Relaxed structures from a DFT study of CoCp(CO)2 adsorbed on hydroxylated monoclinic HfO2(-111), with 2.3 terminal OH, 2.3 bridging OH and 2.3 H2O per nm²

They can include metastable forms and reference structures, such as a clean host or a free molecule. Learned potentials proposed many of the starting structures, and made any amorphous part.

A slab (C7CoH29Hf36O86), relaxed in r2SCAN+rVV10 with the first 54 atoms held:
159
Lattice="11.8704 0 0 -4.9449 11.0328 0 0 0 32" pbc="T T F"
H 5.781 0.335 5.001
H 0.175 4.016 5.002
H 6.436 7.677 5
H 2.74 1.61 5.149
H 3.403 8.965 5.148
O 3.085 2.509 5.249
H 2.27 3.106 5.204
H 9.008 5.277 5.155
O -2.521 6.178 5.25
H 8.532 6.772 5.204
O 3.746 9.864 5.249
H 2.93 10.46 5.204
O 6.57 0.337 5.549
O 7.226 7.679 5.548
O 0.965 4.016 5.55
H 7.351 2.435 5.778
H 1.745 6.111 5.779
H -3.86 9.795 5.774
O 7.866 3.129 6.224
O 2.26 6.805 6.224
O -3.345 10.486 6.223
O 10.631 0.476 6.784
O 5.026 4.154 6.785
O -0.58 7.831 6.784
O 4.208 0.469 6.934
O -1.397 4.146 6.936
O 4.867 7.824 6.936
Hf 9.511 2.274 7.338
Hf 3.906 5.952 7.338
Hf -1.699 9.63 7.337
Hf 3.778 2.548 7.42
Hf -1.828 6.225 7.42
Hf 4.438 9.903 7.42
O 8.237 0.675 7.487
O 2.632 4.353 7.487
O -2.974 8.031 7.483
Hf 6.253 0.118 7.598
O 1.75 1.951 7.561
Hf 0.649 3.796 7.598
O 8.016 5.628 7.565
Hf 6.913 7.473 7.598
O 2.41 9.307 7.561
Hf 0.501 0.396 7.899
Hf 6.766 4.074 7.9
Hf 1.161 7.751 7.899
O 5.815 2.093 8.199
O 0.21 5.771 8.199
O 6.476 9.449 8.198
O -0.583 2.231 8.48
O 5.682 5.909 8.48
O 0.077 9.586 8.479
O 8.479 3.11 8.806
O 2.873 6.789 8.806
O -2.731 10.466 8.805
O 3.738 2.848 9.458
O -1.865 6.527 9.46
O 4.4 10.203 9.459
O 6.619 0.161 9.837
O 1.014 3.84 9.839
O 7.278 7.518 9.842
O 0.205 0.292 10.021
O 6.468 3.973 10.023
O 0.865 7.647 10.022
Hf 5.463 1.995 10.358
Hf -0.142 5.671 10.357
Hf 6.122 9.349 10.359
O 4.205 0.413 10.599
Hf -0.265 2.292 10.617
O -1.398 4.092 10.603
Hf 5.998 5.974 10.638
O 4.866 7.769 10.603
Hf 0.395 9.647 10.614
O 9.648 1.685 10.813
Hf 8.508 3.488 10.809
O 4.041 5.359 10.819
Hf 2.909 7.162 10.812
O -1.564 9.037 10.815
Hf -2.701 10.84 10.808
Hf 8.393 0.106 11.035
Hf 2.788 3.775 11.037
Hf -2.819 7.456 11.037
O 1.769 1.802 11.395
O 8.036 5.485 11.393
O 2.434 9.159 11.392
O 7.233 1.943 11.566
O 1.629 5.616 11.575
O -3.979 9.293 11.576
O 4.509 2.918 11.938
O -1.09 6.597 11.941
O 5.177 10.282 11.939
O -0.246 2.646 12.632
O 0.415 10.006 12.624
O 6.011 6.329 12.655
O 8.842 3.541 12.942
O -2.376 10.898 12.94
O 3.245 7.223 12.957
O 8.035 0.014 13.174
O 2.425 3.669 13.185
O -3.166 7.355 13.185
Hf 1.483 1.698 13.524
Hf 7.748 5.378 13.52
Hf 2.142 9.06 13.509
Hf 7.597 1.969 13.803
O 6.503 3.811 13.845
Hf 2.002 5.643 13.788
O 0.901 7.495 13.842
Hf -3.614 9.318 13.801
O 0.24 0.139 13.865
O 5.611 1.407 13.907
O 0.015 5.093 13.929
O 6.27 8.763 13.937
Hf 4.472 3.222 13.968
Hf -1.13 6.9 13.965
Hf 5.133 10.59 13.967
Hf -1.268 3.501 14.101
Hf -0.613 10.858 14.09
Hf 4.992 7.183 14.166
O 9.642 1.621 14.49
O 4.036 5.272 14.457
O -1.569 8.976 14.475
O 3.222 1.623 14.64
O -2.372 5.306 14.636
O 3.871 9.025 14.602
O 0.392 2.655 15.202
O 6.705 6.29 15.18
O 1.032 9.993 15.203
H 0.914 3.356 15.627
H 1.552 10.689 15.642
H 7.202 6.968 15.665
O 7.26 1.73 15.848
O 1.713 5.426 15.857
O -3.915 9.084 15.858
H 0.012 7.9 16.123
H 5.977 2.659 16.191
O 5.17 3.269 16.155
H 5.536 4.164 16.218
H 0.418 6.398 16.172
O -0.379 7.012 16.15
H 6.656 9.976 16.181
O 5.815 10.54 16.158
H 11.053 0.413 16.33
H 2.555 5.406 16.322
H 8.034 1.699 16.416
H -3.11 9.097 16.382
O 4.539 7.325 16.627
C 3.847 7.85 17.4
O 8.629 0.223 18.129
H 1.227 6.252 18.26
C 3.366 10.161 18.269
H -0.012 8.628 18.446
Co 2.85 8.55 18.582
C 1.467 7.043 18.953
C 0.82 8.293 19.043
C 2.524 7.005 19.934
C 1.503 9.047 20.045
H 3.201 6.18 20.091
H 1.275 10.063 20.33
C 2.532 8.233 20.623
H 3.21 8.528 21.407
